Ba5OSe4 (I4) / r²SCAN and r²SCAN+rVV10 / static dielectric constant 30.5
InGeTe3 (R-3) / r²SCAN and r²SCAN+rVV10 / static dielectric constant 17.9
La3Cu3Bi4 (I-43d) / r²SCAN and r²SCAN+rVV10 / static dielectric constant 30.5
InV2O6 (P-1) / r²SCAN+U and HSE06 / static dielectric constant 22.4
TaRuAs (F-43m) / r2SCAN / static dielectric constant 29.0
NaNbO2 (P63/mmc) / r2SCAN / static dielectric constant 10.7
KHo(CO3)2 (C2/c) / r2SCAN / static dielectric constant 7.5
wülfingite (zinc dihydroxide) / r2SCAN / static dielectric constant 5.1
Fe2O(PO4) (C2/c) / r²SCAN+U and PBEsol+U / static dielectric constant 26.8
PrCuS2 (P21/c) / r2SCAN / static dielectric constant 18.2
AlF3 (P4/nmm) / r2SCAN / static dielectric constant 4.7 [observed: AlF3 (R-3c): static permittivity 6]
RbCO2N5 (Cc) / r2SCAN / static dielectric constant 4.3
BaY2S4 (Cmcm) / r²SCAN and r²SCAN+rVV10 / static dielectric constant 15.2
SrCa2WN4 (Pmn21) / r2SCAN / static dielectric constant 9.9
BaCrTeO6 (C2) / r²SCAN and HSE06 / static dielectric constant 12.5
Ca2MgS3 (Immm) / r2SCAN / static dielectric constant 21.0